C16H14O5 (P21) / r2SCAN+rVV10 / mean Bader effective charge Q_B of C 0.25 e / mean Bader effective charge Q_B of H 0.15 e / mean Bader effective charge Q_B of O -1.21 e
GaInCo2Fe2Ti2 (P-4m2) / r2SCAN meta-GGA / absorption cross section per particle volume (C_abs/V) for a small sphere immersed in water, 400 to 700 nm 11 μm²/μm³ / absorption cross section per particle volume (C_abs/V) for a small sphere immersed in water, 700 to 1350 nm 5.6 μm²/μm³
K4H5AsO16S3 (P-1) / r2SCAN meta-GGA / V_zz(As) -9.37 ×10²¹ V/m² / η of the EFG at As 0.52 / magnitude of C_Q(As) 70.4 MHz / highest-frequency As NQR line 36.8 MHz
AlGa2PtLa (Imm2) / r2SCAN meta-GGA / CIE L* 80 / a* 1 / CIE 1976 b* coordinate 7 / CIE 1976 a,b chroma 7